Calculated properties

I4/mmm In(101) on R-3m SnSb2Te4(0001) by r²SCAN+rVV10 => minimum atom–atom distance between film and substrate 3.20 angstrom, dipole-induced potential shift at the interface -0.306 eV
Fd-3m MgCu2(111) on R-3m Bi2Se3(0001) by r²SCAN+rVV10 => minimum atom–atom distance between film and substrate 2.34 angstrom, dipole-induced potential shift at the interface -0.851 eV
In0.5Ga0.5P/In0.125Al0.3125Ga0.5625As0.5625P0.4375 interface grown on GaAs(001) by HSE06 + SOC => conduction band step from In0.5Ga0.5P to In0.125Al0.3125Ga0.5625As0.5625P0.4375 0.144 eV, valence band step from In0.125Al0.3125Ga0.5625As0.5625P0.4375 to In0.5Ga0.5P -0.144 eV, calculated E_g(In0.5Ga0.5P) 1.94 eV, calculated E_g(In0.125Al0.3125Ga0.5625As0.5625P0.4375) 1.94 eV
Ge/In0.0625Al0.9375As0.875P0.125 on GaAs(110) by HSE06 + SOC => valence band step from In0.0625Al0.9375As0.875P0.125 to Ge 1.24 eV, calculated E_g(Ge) 0.711 eV, calculated E_g(In0.0625Al0.9375As0.875P0.125) 1.95 eV
R-3 CrBr3(0001) on top of Pnma SrH2(001) by r²SCAN+rVV10 => ideal work of separation (W_sep) 0.353 J/m2, minimum atom–atom distance between film and substrate 3.20 angstrom, dipole-induced potential shift at the interface 0.630 eV
P4/mbm Nb3Si2(100)/F-43m GaN(110) stack by r²SCAN+rVV10 with HSE06 band edges (remark: this method failed a lab check: a barrier's change between two metals on one substrate) => n-type barrier height 0.719 eV, p-type barrier height 2.28 eV
P63/mmc PdTe(10-10) on P-4m2 AlGaAs2(100) [zincblende (110)], fit 3 by r²SCAN+rVV10 => minimum atom–atom distance between film and substrate 2.47 angstrom, dipole-induced potential shift at the interface 0.0738 eV
Pm-3n W(111) on top of P6_3mc InN(0001)A by r²SCAN+rVV10 => minimum atom–atom distance between film and substrate 1.92 angstrom, dipole-induced potential shift at the interface 1.45 eV
film of Fm-3m RbCl(100) on Pm-3m BaSnO3(100) by r²SCAN+rVV10 with HSE06 band edges => valence band step from BaSnO3 to RbCl -1.08 eV, conduction band step from BaSnO3 to RbCl 2.63 eV
2D heterostructure InOBr/ZrS2 by r²SCAN+rVV10 with HSE06 band edges (remark: this method failed a lab check: barrier for holes) => valence band step from InOBr to ZrS2 0.954 eV
Pnnm FeP2(010) on I4/mmm Ba4Sb2O(101) by r²SCAN+rVV10 => ideal work of separation (W_sep) 0.971 J/m2, minimum atom–atom distance between film and substrate 2.57 angstrom, dipole-induced potential shift at the interface 3.24 eV
film of F-43m CuI(110) on P4_2/nmc ZrO2(001), lattice match 2 by r²SCAN+rVV10 with HSE06 band edges => valence band step from ZrO2 to CuI 3.55 eV, conduction band step from ZrO2 to CuI 0.418 eV
P4/nmm PaAs2(001) on top of Im-3m W(110) by r²SCAN+rVV10 => ideal work of separation (W_sep) 3.18 J/m2, minimum atom–atom distance between film and substrate 2.50 angstrom, contact potential -0.411 eV
film of Cc Cu2GeSe3(010) on Pnma Rb2ZnCl4(001) by r²SCAN+rVV10 with HSE06 band edges => valence band step from Rb2ZnCl4 to Cu2GeSe3 3.10 eV, conduction band step from Rb2ZnCl4 to Cu2GeSe3 -2.38 eV
Fm-3m CaF2(110) on Fm-3m KI(100) by r²SCAN+rVV10 => ideal work of separation (W_sep) 0.268 J/m2, minimum atom–atom distance between film and substrate 2.67 angstrom, dipole-induced potential shift at the interface -0.476 eV
I4/mmm Mn2Au(001)/Fm-3m NaCl(110) stack by r²SCAN+rVV10 with HSE06 band edges (remark: this method failed a lab check: a barrier's change between two metals on one substrate) => n-type barrier height 2.71 eV, p-type barrier height 3.98 eV
a-Si0.5Ta0.5O1.93N0.21–4H-SiC interface by r2SCAN (remark: a learned potential made the glass) => insulator mass density ρ 4.77 g cm⁻³, high-frequency dielectric constant of the insulator 3.14
P4/nmm Ta2Se(001) on top of R-3m RbHoS2(0001) by r²SCAN+rVV10 => minimum atom–atom distance between film and substrate 3.42 angstrom, dipole-induced potential shift at the interface 1.96 eV
P63/mmc Mo2GaC(0001) on I-42d ZnGeP2(101) by r²SCAN+rVV10 with HSE06 band edges (remark: this method failed a lab check: a barrier's change between two metals on one substrate) => n-type barrier height 1.06 eV, p-type barrier height 0.810 eV
bilayer Nb2CS2 by r²SCAN+rVV10 (remark: this method failed a lab check: work of separation) => work of adhesion (W_ad) 0.381 J/m2
P-3m1 SnS2(0001) on Pmmm KAuO2(001) by r²SCAN+rVV10 => ideal work of separation (W_sep) 0.358 J/m2, minimum atom–atom distance between film and substrate 3.35 angstrom, dipole-induced potential shift at the interface 3.27 eV
P2_1/m TaSe3(10-1) on top of Im-3m W(110) by r²SCAN+rVV10 => ideal work of separation (W_sep) 1.92 J/m2, minimum atom–atom distance between film and substrate 2.44 angstrom, contact potential 0.197 eV
Hg0.3125Cd0.6875Se/Zn0.75Cd0.25Se interface grown on InP(001) by HSE06 + SOC => conduction band step from Hg0.3125Cd0.6875Se to Zn0.75Cd0.25Se 0.901 eV, valence band step from Zn0.75Cd0.25Se to Hg0.3125Cd0.6875Se 0.237 eV, calculated E_g(Hg0.3125Cd0.6875Se) 0.726 eV, calculated E_g(Zn0.75Cd0.25Se) 1.86 eV
RuO2 contact on ZnTe(110) by r2SCAN => interfacial energy σ -0.0389 J/m2
I4/mcm Ta5Si3(110) on top of R-3c TeO3(01-12) by r²SCAN+rVV10 (remark: this method failed a lab check: work of separation) => ideal work of separation (W_sep) 4.24 J/m2
Fm-3m Pt(100)/P2_13 ZrOS(100) stack, lattice match 3 by r²SCAN+rVV10 with HSE06 band edges (remark: this method failed a lab check: a barrier's change between two metals on one substrate) => n-type barrier height 1.77 eV, p-type barrier height 1.71 eV
In0.5Al0.3125Ga0.1875As/InP interface grown on InP(001) by HSE06 + SOC => conduction band step from In0.5Al0.3125Ga0.1875As to InP -0.00696 eV, valence band step from InP to In0.5Al0.3125Ga0.1875As 0.277 eV, calculated E_g(In0.5Al0.3125Ga0.1875As) 1.11 eV, calculated E_g(InP) 1.38 eV
P42/mnm MnF2(100) on C2/c Nb2O5(001) by r²SCAN+rVV10 with HSE06 band edges => valence band step from Nb2O5 to MnF2 0.894 eV, conduction band step from Nb2O5 to MnF2 1.60 eV
Pna21 ZnCl2(010) on P42/mnm TiO2(110) by r²SCAN+rVV10 => ideal work of separation (W_sep) 0.699 J/m2, minimum atom–atom distance between film and substrate 1.96 angstrom, dipole-induced potential shift at the interface 0.949 eV
Fm-3m Au(100)/F-43m Li2AgSb(100) stack by r²SCAN+rVV10 with HSE06 band edges (remark: this method failed a lab check: a barrier's change between two metals on one substrate) => n-type barrier height 1.04 eV, p-type barrier height -0.375 eV
Imma SiB3(100) on top of Fm-3m SrSe(100) by r²SCAN+rVV10 => ideal work of separation (W_sep) 1.06 J/m2, minimum atom–atom distance between film and substrate 2.22 angstrom, dipole-induced potential shift at the interface 2.62 eV
Fe2Ni3 [C2/m, monoclinic] by r2SCAN => mass density 8.62 g cm⁻³, decomposition energy ΔE_d (compound minus competing phases) 41 meV/atom, cohesion energy 4.73 eV atom⁻¹, N(E_F) 0.66 per eV per atom